r2SCAN meta-GGA predicts that the (001) surface of Mg6Ge2Si [Immm] (ending in half a plane of Mg2Si over Mg2Ge) has a mean of the two principal surface stresses (tension positive) of 0.4 N/m. r2SCAN+U gives the (2 0 1) facet of Sr3CoNb2O9 [C2/m] (Sr3O3-terminated, with CoNb2O6 beneath, from the bulk band edges) an ionisation energy of 3.7 eV. r2SCAN meta-GGA predicts that the (10-10) surface of SrLaCu2Si2 [P-3m1] (ending in Cu (out of CuSi) over Si (out of CuSi) and SrLa) has an outward displacement of the outermost Cu atoms relative to the slab centre of -0.30 Å. r2SCAN with HSE06 band edges gives a silicon-for-gallium substitution in CdGa4P4S [R3m] (site 3a at 0 0 0.4) an E(1+/0) - E_VBM of 2.34 eV and an E_CBM - E(1+/0) of 0.02 eV. r2SCAN meta-GGA gives the (10-11) facet of Ni5P2 [P6_3cm] (terminated by Ni (out of NiP), with P beneath) a work function of 4.8 eV. HSE06 hybrid DFT predicts that the (1 1 0) facet of CuCrSnS4 [Imma] (terminated by a half layer of Cu, with S beneath, from the bulk band edges) has an E_vac − E_CBM of 4.8 eV. HSE06 hybrid DFT predicts that F vacancy in orthorhombic YF3 [Pnma] (site 8d at 0.17 0.56 0.88) (remark: further charges may be stable) has an E(1+/0) - E_VBM of 7.44 eV, an E_CBM - E(1+/0) of 2.80 eV, an E(0/1−) - E_VBM of 8.31 eV and an E_CBM - E(0/1−) of 1.94 eV. r2SCAN+rVV10 predicts that AuSbS2 [P-1] has an average volume per atom of 25 Å^3/atom. DD-RSH-CAM gives W on Ta's site in T-YTaO4 [I41/a] an E(1+/0) - E_VBM of 4.53 eV, an E_CBM - E(1+/0) of 2.83 eV, an E(0/1−) - E_VBM of 5.25 eV and an E_CBM - E(0/1−) of 2.12 eV. HSE06 hybrid DFT gives the (10-14) surface of MgZnSeS [R3m] (ending in Zn over SeS, from the bulk band edges) an E_vac − E_CBM of 3.4 eV. HSE06 hybrid DFT predicts that the (11-1) surface of C4H8K2N4NiO10 [P21/c] (ending in K (out of KHO) over O (out of CHON), half a plane of C2O2, H2O2, ON, KHO, C, CHN (out of CHON), HO (out of KHO) and HO, from the bulk band edges) has an E_vac − E_CBM of 1.6 eV. r2SCAN+U gives the (1 1 0) facet of FeSbO2F2 [C2/c] (terminated by a half layer of F, with a half layer of Fe, F, a half layer of F and SbO beneath) an outward displacement of the outermost F atoms relative to the slab centre of 0.27 Å. r2SCAN+rVV10 with HSE06 band edges gives Se on As's site in Ba2GeAs2 [P21/c] (site 4e at 0.24 0.6 0.66, in the growth that favours it most) (remark: further charges may be stable) an E_form (EF at midgap) of 1.16 eV. r2SCAN with HSE06 band edges gives an oxygen vacancy in Zr2ON2 [P1] (site 1a at 0.52 0.06 0.84, in the growth that favours it most) (remark: further charges may be stable) an energy of formation for net charge +2 with the electron chemical potential at the VBM of -1.25 eV, an energy of formation for net charge +1 with the electron chemical potential at the VBM of 0.29 eV and an energy of formation for net charge 0 with the electron chemical potential at the VBM of 2.37 eV. HSE06 hybrid DFT predicts that a nitrogen interstitial in orthorhombic ZnSiN2 [Pna2_1] (remark: further charges may be stable) has an E(0/1−) - E_VBM of 2.84 eV and an E_CBM - E(0/1−) of 2.00 eV. r2SCAN meta-GGA gives a defect pair of a scandium-for-hafnium substitution and a tantalum-for-hafnium substitution in HfO2 [Pca2_1] (remark: some electrons of Sc_Hf–Ta_Hf(-4) may be the host's own) a metastable E(3−/4−) - E_VBM of 4.57 eV. r2SCAN meta-GGA predicts that the (0 1 0) facet of Li5NbO5 [C2/m] (Li5NbO5-terminated, with Li5NbO5 beneath, from the bulk band edges) has an ionisation energy of 5.8 eV. r2SCAN+U predicts that a neutral oxygen vacancy in gillespite-type CaCrSi4O10 (site 8f at 0.54 0.46 0.25, O-rich) has a total moment difference (final − initial) of 0.0 μB. r2SCAN+rVV10 gives the (0 1 0) facet of PbSn3Te4 [Cmmm] (Sn2Te2-terminated, with PbSnTe2 beneath, from the bulk band edges) an E_vac − E_CBM of 3.9 eV. r2SCAN+rVV10 with HSE06 band edges gives a strontium vacancy in Sr4SeS3 [C2/m] (site 4i at 0.37 0 0.13, in the growth that favours it most) an energy of formation for net charge -2 with the electron chemical potential at the VBM of 4.64 eV. r2SCAN with HSE06 band edges predicts that an indium vacancy in chalcopyrite AgInS2 [I-42d] (remark: further charges may be stable) has a N_unpaired (q = +2) of 1, a N_unpaired (q = +1) of 0.00, a N_unpaired (q = 0) of 1, a N_unpaired (q = -1) of 0.00, a N_unpaired (q = -2) of 1 and a N_unpaired (q = -3) of 0.00. r2SCAN with HSE06 band edges gives a bromine-for-sulfur substitution in RuPS [P2_1/c] an emission FWHM at 300 K for hole capture in charge state 0 of 0.26 eV. r2SCAN meta-GGA predicts that a vacancy of Se next to a vacancy of Se in 2H-WSe2 [P63/mmc] has a lowest energy found relative to the nearest-neighbour configuration for defects 4.68 Å apart in charge state 0 of 0.73 eV and a lowest energy found relative to the nearest-neighbour configuration for defects 4.93 Å apart in charge state 0 of 0.55 eV. r2SCAN with HSE06 band edges predicts that antisite lanthanum on the silver sublattice in LaAgOTe [P4/nmm] has a N_unpaired (q = -4) of 0.00. r2SCAN meta-GGA predicts that N on Ge's site next to S on Ge's site in diamond-cubic Ge [Fd-3m] has a binding energy of the complex for (N(Ge)–S(Ge))^1+ formed from N(Ge)^0 + S(Ge)^1+ (energy released on pairing) of 2.07 eV. r2SCAN+rVV10 gives the (1 0 -1) facet of C16H16I2O14Zn2 [C2] (terminated by O (out of HO), with O (out of HO), 2 H, C (out of COI), OI (out of COI), H (out of HO), H (out of HO) and CH beneath, from the bulk band edges) an ionisation energy of 7.0 eV. r2SCAN meta-GGA predicts that the (1 0 0) facet of ZrRuIrGa [F-43m] (terminated by a half layer of RuIr, with ZrGa beneath) has a work function of 3.7 eV. r2SCAN+rVV10 with HSE06 band edges predicts that an aluminum-for-tin substitution in Cd2SnSiAs4 [I-4] has an E(0/1−) - E_VBM of 0.02 eV and an E_CBM - E(0/1−) of 0.90 eV. r2SCAN with HSE06 band edges predicts that Na on Cs's site in CsNaTiO3 [Cmcm] (in the growth that favours it most) has an E_form (EF at midgap) of 0.49 eV. r2SCAN with HSE06 band edges predicts that a fluorine-for-oxygen substitution in Hf7ZrO16 [P-1] (site 2i at 0.24 0.95 0.36) (remark: further charges may be stable) has an E(1+/0) - E_VBM of 4.83 eV and an E_CBM - E(1+/0) of 0.76 eV. r2SCAN meta-GGA gives the (0 4 1) facet of TlFe2S2 [Cmcm] (terminated by a half layer of Tl, with S beneath, from the bulk band edges) an ionisation energy of 3.9 eV. HSE06 hybrid DFT predicts that a defect pair of an aluminum-for-zirconium substitution and an interstitial hydrogen atom in monoclinic ZrO2 has a magnetic moment (q = +1) of 1 μB, a magnetic moment (q = 0) of 0 μB and a magnetic moment (q = -2) of 0 μB.